{"formula": "rhombohedral Al2Li3", "sg": "R-3m, No. 166", "xc": "r2SCAN, quasi-harmonic to first order", "r2SCAN-calculated average linear thermal expansivity at T = 300 K [ppm/K]": 25.4, "Grüneisen γ (300 K, r²SCAN)": 1.28, "isochoric temperature derivative of pressure at 300 K from r2SCAN [MPa/K]": 2.81, "coefficient of thermal expansion αa in the a direction at 300 K calculated with r2SCAN [ppm/K]": 21.5, "αb (300 K, r2SCAN) [ppm/K]": 21.5, "c-axis CTE at 300 K (r2SCAN) [ppm/K]": 33.2}
{"formula": "Eu3SnO", "sg": "Pm-3m", "xc": "r2SCAN, quasi-harmonic to first order", "r2SCAN-calculated average linear thermal expansivity at T = 300 K [ppm/K]": 14.0, "r2SCAN average linear TEC in the range 300–1000 K [ppm/K]": 14.3, "Grüneisen γ (300 K, r²SCAN)": 1.45, "isochoric temperature derivative of pressure at 300 K from r2SCAN [MPa/K]": 2.33}